First-principles data

According to HISS, the point defect C_O in o-HfO₂ (Pca2₁) (3-fold Hf-coordinated O site, mean distance 2.10 Å, total magnetic moment 0 μB for q = 0 and 1 μB for q = -1, metastable configuration for q = -1) (remark: this method missed its lab check) has a transition level above valence band (0/-1) of 3.64 eV and a transition level below conduction band (0/-1) of 3.33 eV.

At the r²SCAN+rVV10 level, the band of the rock of CH3 bonded to O (4 modes per cell) at the reacting site after the step O-Hf(OMe)3* + H2S → O-Hf(OMe)2(SH)* + MeOH (earlier: Hf(OMe)4 monomer binds at O-H and loses OMe as MeOH) on α-cristobalite SiO2(101) with 4.9 single silanols per nm² (1.6 nm² cell) (remark: not checked against measurements; the product may have lower forms) shows an infrared intensity (per cell, field normal to the surface) of 4.5 km/mol.